At the PBEsol on HSE06 geometries level, carbon on the silicon site paired with a vanadium substitutional on silicon in 4H-silicon carbide (4H polytype, charge -1, spin 1, on the quasi-cubic site of Si and the quasi-cubic site of Si, about C1 symmetry, nucleus: V with 4 C at 2.01 to 2.05 Å, part of the defect and with the most spin) (remark: transition-metal guests' couplings missed their lab check; the orbital term is left out, and may be large) shows an A_iso(⁵¹V) of -57.0 MHz and a ⁵¹V anisotropic hyperfine coupling constant b (A∥ = A_iso + 2b) of 6.11 MHz.